Calculated properties

formula  symmetry  system  functional  remark  result  experiment
tetragonal AuFe4Ti5  P4/mmm  -  r2SCAN  -  elastic constant C33 279.1 GPa; elastic constant C44 80.84 GPa; Poisson's ratio (Hill) 0.306; polycrystalline longitudinal sound velocity 6.096 km/s; v_t (polycrystal) 3.224 km/s; θ_D^el 450.4 K  -
hexagonal Nb2WS6  P-6m2  -  GFN1-xTB (tight binding)  doubtful: it relaxed to a cell whose proportions differ from the given one's by over 8%  elastic constant C33 119.2 GPa; elastic constant C44 4.47 GPa; Poisson's ratio (Hill) 0.349  -
tetragonal ZrSr2O2Se2  I4/mmm  -  r2SCAN  -  elastic constant C33 98.88 GPa; elastic constant C44 34.10 GPa; Poisson's ratio (Hill) 0.227; polycrystalline longitudinal sound velocity 5.250 km/s; v_t (polycrystal) 3.121 km/s; θ_D^el 375.4 K  -
KInBiH  P3m1  -  PBEsol  -  elastic constant C33 18.44 GPa; elastic constant C44 11.76 GPa; Poisson's ratio (Hill) 0.241; polycrystalline longitudinal sound velocity 2.628 km/s; v_t (polycrystal) 1.535 km/s; θ_D^el 166.5 K  -
rhombohedral PdNa2Br6  R-3  -  r²SCAN+D3(BJ)  -  elastic constant C33 22.72 GPa; elastic constant C44 9.61 GPa; Poisson's ratio (Hill) 0.284  -
tetragonal GaAsS4  I-4  in the unit cell of InAsS4  PBEsol  -  elastic constant C33 33.90 GPa; elastic constant C44 17.26 GPa; Poisson's ratio (Hill) 0.161; polycrystalline longitudinal sound velocity 3.095 km/s; v_t (polycrystal) 1.968 km/s; θ_D^el 220.0 K  -
Zr3MoC4  R-3m  -  PBEsol  -  elastic constant C33 480.1 GPa; elastic constant C44 203.9 GPa; Poisson's ratio (Hill) 0.219; polycrystalline longitudinal sound velocity 8.391 km/s; v_t (polycrystal) 5.034 km/s; θ_D^el 724.7 K  -
rhombohedral AlZn2La4  R-3m  -  r2SCAN  -  elastic constant C33 84.27 GPa; elastic constant C44 6.09 GPa; Poisson's ratio (Hill) 0.377; polycrystalline longitudinal sound velocity 2.985 km/s; v_t (polycrystal) 1.327 km/s; θ_D^el 145.3 K  -
tetragonal Al2ZnW  I-4m2  -  BEEF-vdW  -  elastic constant C33 286.7 GPa; elastic constant C44 105.4 GPa; Poisson's ratio (Hill) 0.214; polycrystalline longitudinal sound velocity 5.808 km/s; v_t (polycrystal) 3.502 km/s; θ_D^el 468.5 K  -
trigonal CaH2S2  P-3m1  -  r²SCAN+rVV10  -  elastic constant C33 26.34 GPa; elastic constant C44 11.45 GPa; Poisson's ratio (Hill) 0.279  -
rhombohedral CBrN  R3m  -  HSE06+D3  -  elastic constant C33 68.18 GPa; elastic constant C44 1.38 GPa; Poisson's ratio (Hill) 0.275  -
lonsdaleite (C)  P63/mmc  -  r2SCAN  -  elastic constant C33 1353 GPa; elastic constant C44 486.1 GPa; Poisson's ratio (Hill) 0.064; empirically estimated Vickers hardness 83.69 GPa; polycrystalline longitudinal sound velocity 18.39 km/s; v_t (polycrystal) 12.55 km/s  C (diamond, Fd-3m): Poisson's ratio = 0.07 (CVD), Knoop hardness = 8000 kgf/mm² (natural), longitudinal speed of sound = 18000 m/s, transverse speed of sound = 12.8 km/s
tetragonal GaY2CdO  P4/mmm  -  PBEsol  -  elastic constant C33 131.2 GPa; elastic constant C44 37.26 GPa; Poisson's ratio (Hill) 0.268; polycrystalline longitudinal sound velocity 4.793 km/s; v_t (polycrystal) 2.699 km/s; θ_D^el 330.5 K  -
tetragonal ZnSc2LuN  P4/mmm  -  HISS  -  elastic constant C33 242.4 GPa; elastic constant C44 93.03 GPa; Poisson's ratio (Hill) 0.174; polycrystalline longitudinal sound velocity 6.069 km/s; v_t (polycrystal) 3.813 km/s; θ_D^el 478.1 K  -
tetragonal GaCuSiTe4  I-4  -  PBEsol+D3(BJ)  -  elastic constant C33 61.02 GPa; elastic constant C44 34.78 GPa; Poisson's ratio (Hill) 0.281; polycrystalline longitudinal sound velocity 3.642 km/s; v_t (polycrystal) 2.009 km/s; θ_D^el 220.5 K  -
tetragonal ZnCu2W  P4/mmm  -  HSE12  -  elastic constant C33 200.2 GPa; elastic constant C44 119.1 GPa; Poisson's ratio (Hill) 0.300; polycrystalline longitudinal sound velocity 4.796 km/s; v_t (polycrystal) 2.563 km/s; θ_D^el 360.1 K  -
WC-type ZrSe  P-6m2  -  LDA  -  elastic constant C33 268.1 GPa; elastic constant C44 138.6 GPa; Poisson's ratio (Hill) 0.246; polycrystalline longitudinal sound velocity 5.825 km/s; v_t (polycrystal) 3.379 km/s; θ_D^el 416.4 K  -
LaYSbP  R3m  -  r2SCAN  -  elastic constant C33 114.5 GPa; elastic constant C44 56.45 GPa; Poisson's ratio (Hill) 0.247; polycrystalline longitudinal sound velocity 4.776 km/s; v_t (polycrystal) 2.769 km/s; θ_D^el 298.7 K  -
tetragonal AlYBaO4  I4mm  -  PBEsol  -  elastic constant C33 146.3 GPa; elastic constant C44 81.26 GPa; Poisson's ratio (Hill) 0.248; polycrystalline longitudinal sound velocity 6.203 km/s; v_t (polycrystal) 3.589 km/s; θ_D^el 504.4 K  -
hexagonal Cu3YB2  P6/mmm  -  PBEsol  -  elastic constant C33 206.9 GPa; elastic constant C44 107.2 GPa; Poisson's ratio (Hill) 0.296; polycrystalline longitudinal sound velocity 6.129 km/s; v_t (polycrystal) 3.299 km/s; θ_D^el 482.9 K  -
V4Mn  I4/m  -  r2SCAN  -  elastic constant C33 348.2 GPa; elastic constant C44 43.49 GPa; Poisson's ratio (Hill) 0.378; polycrystalline longitudinal sound velocity 6.539 km/s; v_t (polycrystal) 2.893 km/s; θ_D^el 418.1 K  -
Sc6C  P-31m  -  HISS  -  elastic constant C33 152.7 GPa; elastic constant C44 8.76 GPa; Poisson's ratio (Hill) 0.338; polycrystalline longitudinal sound velocity 5.442 km/s; v_t (polycrystal) 2.695 km/s; θ_D^el 318.6 K  -
Ti5WMn4  P4/mmm  at 4 GPa  PBEsol  -  elastic constant C33 314.8 GPa; elastic constant C44 50.47 GPa; Poisson's ratio (Hill) 0.376; polycrystalline longitudinal sound velocity 5.989 km/s; v_t (polycrystal) 2.669 km/s; θ_D^el 381.1 K  -
trigonal ScYCs2S4  P-3m1  -  PBEsol  -  elastic constant C33 99.40 GPa; elastic constant C44 27.83 GPa; Poisson's ratio (Hill) 0.253; polycrystalline longitudinal sound velocity 4.550 km/s; v_t (polycrystal) 2.618 km/s; θ_D^el 290.7 K  -